monoclinic ZrO2 in P21/c, vacancy of O next to a vacancy of O, charge -1, spin 1/2, on the O site with 4 Zr at a mean 2.21 Å and the O site with 4 Zr at a mean 2.21 Å, about Ci symmetry, nucleus: Zr with 7 O at 2.05 to 2.28 Å, 4.07 Å from the atom with the most spin, mean of 2 alike; PBEsol on HSE06 geometries (remark: not checked against measurements); quadrupole interaction constant eQV_zz/h for zirconium-91 -23.5 MHz